{"compound": "CaRhZn2Ga", "space_group": "Imm2", "method": "r2SCAN", "bare conduction-electron plasma energy Ep [eV]": 4.90, "minimum unscreened plasma energy over polarizations [eV]": 4.49, "lowest-energy plasmon [eV]": 13.63, "localized surface plasmon resonance quality factor −ε1/ε2 at 633 nm": 0.68, "solar absorptance αs (opaque) [%]": 34, "luminous transmittance of a 10 nm thick film [%]": 37}